DFT results

* bare alpha-Al₂O₃ (0001), C atom (in CH3Cl2Si; bonded to 3 H and Si) of reacted SiMeCl3 (split into CH3Cl2Si (on Al and O) and Cl (on Al)), at a coverage of 0.73/nm²: PBEsol ΔSCF on r²SCAN+rVV10 geometries (remark: not checked against measurements; other products may be lower) core-level C 1s binding-energy shift (relative to C bonded to 3 H and Si in gaseous SiMeCl3) -1.85 eV
* additional In atom in organosilicate glass (SiCOH) containing one CH3 group for every three Si, +1 charge state, Fermi level at the middle of the gap, averaged over supercells using the most stable site in each: HSE06 on r²SCAN geometries (remark: not checked against measurements; the glass is a bond-switching model) solution energy (against a free In atom) -1.65 eV
* gas-phase ion-pair formation e⁻ + GeMe3(OH) → GeMe3⁺ + OH⁻ + e⁻: ωB97M-V//ωB97X-D3(BJ) (remark: not checked against measurements) thermochemical threshold energy at 0 K 9.07 eV
* polar orthorhombic HfO₂ (space group Pca2₁), (101) thin film under -2% biaxial strain: r²SCAN+rVV10 effective coordination number of Hf 6.8, mean bond length of Hf 2.117 Å, effective coordination number of O 3.4, mean bond length of O 2.116 Å
* two-atom system of uncharged Al and Rh in free space, CM-frame energies, classical scattering off the repulsive wall of the lowest electronic state found: scalar-relativistic MP2 (remark: not checked against measurements) momentum-transfer cross section (at 100 eV) 3.55 Å², momentum-transfer cross section (at 300 eV) 2.18 Å², momentum-transfer cross section (at 1000 eV) 1.09 Å², momentum-transfer cross section (at 3000 eV) 0.522 Å²
* *SiCl₂N(CH₃)₂ → *N(CH₃)₂ + *SiCl₂ on the Si-terminated (112) facet of tetragonal-phase MoSi₂: rev-vdW-DF2 (remark: not checked against measurements) reaction energy (each species adsorbed separately) 0.25 eV
* magnesium monoxide (MgO) (Fm3̄m), oxygen vacancy next to a boron substitutional on magnesium, charge +3, Cs symmetry, local vibrational mode: the highest of 4, mainly a stretch of O-B: RPBE at r²SCAN's lattice (remark: its lab check passed, but had no case like this) harmonic wavenumber 1153 cm-1
* wurtzite Al0.75Sc0.25N with Ca on 2.08% of the cation sites and Si on 2.08% of the cation sites, stress-free, one quasi-random Al34Sc12SiCaN48 cell, single domain: r²SCAN+rVV10 (remark: not checked against measurements) piezoelectric constant e33 2.15 C/m², piezoelectric constant e31 -0.68 C/m², piezoelectric constant e15 -0.31 C/m², piezoelectric constant e31,f of a clamped film -1.78 C/m²